- Ba2PdAuP2 (Amm2): r²SCAN+SOC density of states within about 0.4 eV of the Fermi level 0.275 states/eV per atom